HfN (space group #225), Mg on the Hf site by r2SCAN -> net Bader charge of magnesium 1.73 e, local magnetic moment on Mg 0 Bohr magnetons, defect relaxation volume -2.2 Å^3, minimum Mg-N distance 2.24 Å
interstitially incorporated Mg in amorphous CaMgSi2O6, +2 charge state, average over supercells by r2SCAN (remark: a learned potential made the glass) -> Bader charge of Mg at the start of migration 1.77 e, net spin moment at the start of migration 0.0 Bohr magnetons, shortest interatomic distance to Mg in the initial state of migration 1.94 Å, host strain energy at the start of the migration path 3.78 eV
(111) surface of TiN with a full NH overlayer where the next nitrogen layer would lie, Mg atom (in C5H5Mg; bonded to 5 C, and to 3 N of the surface) of the adsorbed product of the step N-H* + MgCp2 → N-Mg(C5H5)* + CpH, adsorbed at an areal density of 1.08/nm² by r2SCAN on r2SCAN+rVV10 geometries (remark: an idealized termination; the product may have lower forms) -> atoms-in-molecules (AIM) charge on Mg in the ground state 1.65 e, QTAIM charge of Mg in the presence of the core hole, including the hole's charge 2.14 e, adsorbate Bader electron gain in the core-hole state (overstates charge transfer) 0.42
MgO (space group Fm-3m), Rh on Mg's site, charge +1, atom: Mg with 6 O at 2.07 to 2.15 Å, 4.2 Å from the defect by r2SCAN -> QTAIM atomic charge of Mg in the ground state 1.67 e, change in Mg Bader charge relative to the perfect crystal 0.00 e
extra magnesium atom in a borosilicate glass with four B to 15 Si atoms, for q = 0, averaged over cells with only the lowest-energy site of each counted by r2SCAN (remark: the glass is a bond-switching model) -> QB(Mg) 1.77 e, total spin magnetic moment 0.0 Bohr magnetons
interstitial Mg in amorphous SiOCN containing 11% H, 0 charge state, average over supercells by r2SCAN (remark: the glass is a bond-switching model) -> Bader charge of Mg at the transition state of migration 1.70 e, net spin moment at the migration saddle point 0.0 Bohr magnetons, nearest-neighbour distance of Mg at the migration saddle point 1.78 Å, host strain energy at the saddle point of the hop 5.96 eV
c-BN, Mg–vacancy complex (Mg_B–Va_N), charge -2, atom: Mg with 3 N at 1.90 Å and 3 B at 2.03 to 2.32 Å, part of the defect by r2SCAN (remark: the ground state's spin is unsure) -> QTAIM atomic charge of Mg in the ground state 1.57 e
MoSi2 (space group I4/mmm), Mg on Mo's site by r2SCAN -> net Bader charge of magnesium 1.63 e, local magnetic moment on Mg 0 Bohr magnetons, minimum Mg-Si distance 2.68 Å, minimum Mg-Mo distance 3.18 Å